Simulation summary

PBEsol, with the gap widened to HSE06's gives VMg2N3 [#36] an electronic permittivity with the gap widened to HSE06's of 5.4 and a static permittivity with the gap widened to HSE06's of 11.7.

PBEsol, with the gap widened to HSE06's predicts that YInN2 [Pmma] has an electronic permittivity with the gap widened to HSE06's of 6.7 and a static permittivity with the gap widened to HSE06's of 36.4.

PBEsol, with the gap widened to HSE06's predicts that CdLu2S4 [#227] has an electronic permittivity with the gap widened to HSE06's of 5.5 and a static permittivity with the gap widened to HSE06's of 13.8.

PBEsol, with the gap widened to HSE06's gives zinc-blende BePo [F-43m] an electronic permittivity with the gap widened to HSE06's of 8.3 and a static permittivity with the gap widened to HSE06's of 9.6.

PBEsol, with the gap widened to HSE06's predicts that ScAlCO [P63mc] has an electronic permittivity with the gap widened to HSE06's of 6.8 and a static permittivity with the gap widened to HSE06's of 20.9.

PBEsol, with the gap widened to HSE06's gives GaCdAsS [#160] an electronic permittivity with the gap widened to HSE06's of 9.0 and a static permittivity with the gap widened to HSE06's of 12.3.

PBEsol, with the gap widened to HSE06's gives CaGeF6 [#225] an electronic permittivity with the gap widened to HSE06's of 1.8 and a static permittivity with the gap widened to HSE06's of 4.8.

PBEsol, with the gap widened to HSE06's predicts that HfS2 [#164] (carriers: holes) has an electronic permittivity with the gap widened to HSE06's of 7.1 and a static permittivity with the gap widened to HSE06's of 38.1.

PBEsol, with the gap widened to HSE06's predicts that In2MgS4 [#74] (carriers: holes) has an electronic permittivity with the gap widened to HSE06's of 6.2 and a static permittivity with the gap widened to HSE06's of 13.0.

PBEsol, with the gap widened to HSE06's gives brizziite (NaSbO3) an electronic permittivity with the gap widened to HSE06's of 3.0 and a static permittivity with the gap widened to HSE06's of 7.4.

PBEsol, with the gap widened to HSE06's gives Mg5CaP4 [#164] an electronic permittivity with the gap widened to HSE06's of 7.7 and a static permittivity with the gap widened to HSE06's of 18.4.

PBEsol, with the gap widened to HSE06's gives AlZnSbTe [#160] an electronic permittivity with the gap widened to HSE06's of 8.7 and a static permittivity with the gap widened to HSE06's of 10.7.

PBEsol, with the gap widened to HSE06's predicts that AlZn2CuTe4 [#121] has an electronic permittivity with the gap widened to HSE06's of 7.6 and a static permittivity with the gap widened to HSE06's of 9.9.

PBEsol, with the gap widened to HSE06's gives spinel Al2CdO4 an electronic permittivity with the gap widened to HSE06's of 3.3 and a static permittivity with the gap widened to HSE06's of 8.8.

PBEsol, with the gap widened to HSE06's gives Al2Mg2Se4S [#164] an electronic permittivity with the gap widened to HSE06's of 5.3 and a static permittivity with the gap widened to HSE06's of 10.2.

PBEsol, with the gap widened to HSE06's gives CuCaSF [#129] an electronic permittivity with the gap widened to HSE06's of 4.9 and a static permittivity with the gap widened to HSE06's of 15.7.

PBEsol, with the gap widened to HSE06's gives Al5As3Se3 [#8] (carriers: both) an electronic permittivity with the gap widened to HSE06's of 6.8 and a static permittivity with the gap widened to HSE06's of 9.5.

PBEsol, with the gap widened to HSE06's predicts that Zn2SeS [P-4m2] has an electronic permittivity with the gap widened to HSE06's of 5.7 and a static permittivity with the gap widened to HSE06's of 9.1.

PBEsol, with the gap widened to HSE06's gives InScN2 [#26] an electronic permittivity with the gap widened to HSE06's of 5.8 and a static permittivity with the gap widened to HSE06's of 12.0.

PBEsol, with the gap widened to HSE06's predicts that Ag2GeS3 [#36] has an electronic permittivity with the gap widened to HSE06's of 6.8 and a static permittivity with the gap widened to HSE06's of 10.3.

PBEsol, with the gap widened to HSE06's predicts that In2CaP2 [#194] has an electronic permittivity with the gap widened to HSE06's of 10.2 and a static permittivity with the gap widened to HSE06's of 18.4.

PBEsol, with the gap widened to HSE06's predicts that 2H-MoS2 has an electronic permittivity with the gap widened to HSE06's of 10.9 and a static permittivity with the gap widened to HSE06's of 11.1.

PBEsol, with the gap widened to HSE06's gives AgBSe2 [I-42d] an electronic permittivity with the gap widened to HSE06's of 7.7 and a static permittivity with the gap widened to HSE06's of 10.1.

PBEsol, with the gap widened to HSE06's gives ZnCd2S3 [#44] an electronic permittivity with the gap widened to HSE06's of 5.3 and a static permittivity with the gap widened to HSE06's of 9.0.